First-principles data

DFT (r2SCAN) predicts that NaBaNiH3 (P63/mmc) has a net moment of 0.0 μB per atom.
a learned potential, on a structure that the potential relaxed and DFT didn't predicts that Ru2Os2B4H (#156) has a volume by a learned potential, on a structure that it relaxed and DFT didn't of 9.24 Å³ per atom, a formation energy by a learned potential, on a structure that it relaxed and DFT didn't of -0.174 eV per atom and an energy above rivals by a learned potential, on a structure that it relaxed and DFT didn't of 67 meV per atom.
r²SCAN+rVV10 predicts that Y4CI5 (#12) has a spin polarisation of the current, negative for the minority spin of 0.0 %, a root-mean-square Fermi velocity of 2.59 10⁵ m/s, a lowest plasma frequency of any direction of 0.43 eV, a resistivity times mean free path of 56.3 10⁻¹⁶ Ω m², a resistivity times mean free path, along the best axis of 26.5 10⁻¹⁶ Ω m² and a resistivity times mean free path, along the worst axis of 424.4 10⁻¹⁶ Ω m².
hybrid DFT (HSE06) gives BeGa2O4 (I-42d) a theoretical band gap of 4.8 eV.
HSE06+D3 gives BNH2 (#38) a net moment of 0.0 μB per atom.
DFT (r2SCAN) gives AcPdSi3 (#107) a volume of 19 Å³ per atom.
hybrid DFT (HSE06) predicts that Nb2O5 (#55) (remark: without LO-TO splitting) has a top optical phonon of 862 cm⁻¹. As measured, Nb2O5 (H, P2/m) has a highest zone-centre phonon of 995 cm⁻¹ (298 K).
r²SCAN+D4 gives Ga2Se5 (#4) a volume of 28 Å³ per atom.